Computed values

ZnSc2CrO6 in No. 15 / r2SCAN+U / volume: 11.5 Å³/atom